We ran r2SCAN+D3(BJ)+SOC on CdZnSeTe [P3m1] ((0001)-plane biaxial strain: -1.5%) and found that its strain energy per atom is 3.627 meV per atom and its mean in-plane stress (negative in compression) is -1.403 GPa.
We ran DFT (PBEsol) on BaHfAs2O8 [C2/m] and found that its G_VRH is 32.18 GPa, its Young's modulus E in the Hill approximation is 79.81 GPa, its Hill-averaged Poisson ratio is 0.240, its longitudinal wave speed cL in a polycrystal is 4.252 km s⁻¹ and its S-wave velocity of the polycrystalline material is 2.487 km s⁻¹.
When Sr3S2Se [P-3m1] (lattice parameters set to Ba3S2Se values) is calculated with r2SCAN meta-GGA, the calculated band gap is 3.0 eV.
When Al2PAs [P3m1] ((0001)-plane biaxial strain: -1.2%) is calculated with GLLB-SC, the calculated smallest valence-to-conduction band gap at the same k-point is 3.480 eV.